First-principles data

B$_{2}$AlSb$_{3}$ [Imm2] / LDA (VWN) / calculated E$_{gap}$: 0.19 eV